Formula & Symmetry & Case & Theory & Remark & Result \\
\hline
orthorhombic Sb2S3 & - & two-dimensional crystal, 3-layer slab & r2SCAN+D3(BJ) & - & cleaving energy 0.48 J/m² \\
monoclinic PbBa3S2O10 & #8 & - & PBEsol & - & computed band-gap energy 3.39 eV \\
trigonal Ga5InAs5Sb & #156 & neutral antimony-on-gallium antisite (site 5 of 5), 36 atoms per supercell & PBE+D3(BJ) & doubtful & total magnetic moment per cell 0.243 μ_B; maximum spin magnetic moment on a single atom 0.050 μ_B \\
NaCl-type AlAs & - & - & r²SCAN & - & unit-cell parameter a 5.260 Å \\
PbAl2SnO6 & R3 & neutral Al vacancy (site 2 of 2), 40-atom cell & r²SCAN & - & avg. 1NN radial relaxation around the defect (+ outward, − inward) 0.213 Å; maximum displacement of a host atom from its unrelaxed position 0.547 Å \\
trigonal In2NP & #156 & (11-20)-oriented surface, 7.6-Å-thick slab & LDA & - & ionization energy 5.47 eV \\
TaW & Cmmm & (100) surface, 9.7 Å film & vdW-DF & - & E_vac − EF 3.43 eV \\
chalcopyrite GaCuSe2 & - & germanium replacing gallium, site fraction 1/8 & PBEsol & - & unit-cell parameter a 5.607 Å; lattice constant c 11.16 Å; ⟨dNN⟩ (dopant site, 4-fold coordination) 2.546 Å; volume change per atom 0.965 % \\
Ga8Te3SeS4 & - & two-dimensional crystal & HSE06 & doubtful & ionization energy 6.12 eV \\
rhombohedral NiO & #166 & neutral oxygen self-interstitial, O-rich case, periodic cell with 28 atoms & PBEsol & - & defect formation energy 1.53 eV \\
rhombohedral Mg2SiSe6S & #146 & two-dimensional crystal, 1 monolayer & PBE+D3(BJ) & - & formation energy from the elements -0.46 eV atom⁻¹ \\
tetragonal Ni4HfAs2 & #136 & (001)-oriented surface, 3.8-Å-thick slab & PET-OMat-S (machine-learned potential) & - & surface energy 1.33 J/m² \\